Computed values

crystal  space group  method  gravimetric heat capacity at constant volume (298 K) [J/(g K)]
ordered SrSe0.5S0.5  R-3m, rhombohedral  r2SCAN+rVV10  0.334
CuNiO2  C2/m  r2SCAN+U  0.520
half-Heusler LuNiSb  -  DFT-r2SCAN  0.202
LiRhS2  P-3m1, trigonal  DFT-r2SCAN  0.505
kieserite-type MgSeO4·H2O  C2/c  DFT-r2SCAN  0.733
SrCaYRuO6  Pc, monoclinic  DFT-r2SCAN  0.485
MnGe(BO3)2  R-3  r2SCAN+U  0.618
PbCuAsO4  P-1, triclinic  DFT-r2SCAN  0.330
Ag2Al2TeS3  C2, monoclinic  DFT-r2SCAN  0.363
ordered Sr0.5Ca1.5Ge  Pmc2_1, orthorhombic  DFT-r2SCAN  0.407
BaMn(CO3)F2  P6_3/m, hexagonal  r2SCAN+U  0.511
Sr3YCoO6  R-3c, rhombohedral  r2SCAN+U  0.444